{"compound": "gaseous SbFBr2", "system": "name: dibromofluoroantimony", "method": "G0W0@ωB97X-D3(BJ)//ωB97X-D3(BJ)", "ionization energy of occupied level 1, counted from the highest, degenerate levels grouped [eV]": 10.5}
{"compound": "MgZnO2 in space group Pmc2₁ doped to 1.3×10²¹ cm⁻³ with Al on the Zn sublattice (6.25% of sites)", "system": "ordered alloy, periodically repeated neutral dopants, lattice constants fixed at the undoped r2SCAN values, no SOC", "method": "TASK on r²SCAN geometries", "remark": "the same calculation in HSE06 missed its lab check", "theoretical energy gap change due to doping, between the band edges of host character [eV]": -0.073}
{"compound": "pristine niobium (110) substrate", "system": "surface Nb atom (bonded to 10 Nb, and to Cl of the adsorbate; level with the adsorbate-free surface's top heavy atom; one of 7 alike) beside the adsorbed product of the step MoCl5 → MoCl4* + Cl*, areal coverage of 0.81 per square nanometer", "method": "PBEsol ΔSCF on r²SCAN+rVV10 geometries", "remark": "its lab check passed, but had no case like this; the product may have lower forms", "Nb 3d5/2 core-level binding energy relative to EF (calibrated against one experimental peak) [eV]": 202.64, "Nb 3d5/2 core-level shift with respect to the substrate line [eV]": 0.37}
{"compound": "cluster of 6 Sn atoms on the 2×1-reconstructed Si(100) surface with one H adsorbed on each dimer atom", "system": "putative global minimum, unreacted with the surface", "method": "DFT-PBEsol", "remark": "the same calculation in r2SCAN+rVV10 missed its lab check; includes a change of depth between the clusters; rests on an intact structure that is metastable against reacting with the surface", "energy to split into supported clusters of 4 and 2 atoms [eV]": 2.79}
{"compound": "RhCl(PF3)2* dissociation into RhCl(PF3)* and PF3* on B-precovered Rh(211) (11.2 B/nm²)", "system": "1.78 nm² surface supercell", "method": "r²SCAN+rVV10//rev-vdW-DF2", "remark": "the same calculation in rev-vdW-DF2 missed its lab check on clean surfaces' barriers; the surface itself rearranges; a bond is so stretched that an adsorbate may be little more than its pieces; it may split as it lands; the slab's lower magnetic state isn't used", "activation energy (Ea) relative to the adsorbed reactant state [eV]": 0.11}
{"compound": "clean (110) surface of In0.5Ga0.5As", "system": "etch step (*As)(*Cl)GaCl2 → the surface without it + GaCl3(g) (GaCl3 leaving; once the site has reacted with 3 Cl2), surface unit cell of 1.46 nm²", "method": "r²SCAN+rVV10", "remark": "not checked against measurements; the alloy is an ordered stand-in", "reaction energy including product desorption [eV]": 1.21}
{"compound": "antipolar orthorhombic Pbca ZrO2 with a tin cation fraction of 6.25%", "system": "εxx = εyy = -2% referred to the polar phase's (001) plane, this phase's own lowest-energy orientation, one SQS realization, Zr30Sn2O64", "method": "DFT (LDA)", "remark": "not checked against measurements", "shortest pseudocubic lattice parameter [Å]": 4.914, "median of the three pseudocubic lattice parameters [Å]": 5.112, "longest pseudocubic lattice parameter [Å]": 5.212}
{"compound": "(100) surface of HfF4", "system": "ligand transfer F* + TiCl4 → Cl* + TiFCl3, which hands Cl to a top Hf atom (originally bonded to 6 F; already with 1 Cl in place of as many F), surface unit cell of 1.52 nm²", "method": "r²SCAN+rVV10", "ZPE correction to the activation energy from the adsorbed state [eV]": -0.01, "difference in zero-point vibrational energy between the transition state and the separated reactants [eV]": 0.03, "zero-point correction to the adsorption energy before reaction [eV]": 0.04, "ZPE(separated products) − ZPE(separated reactants) [eV]": 0.00}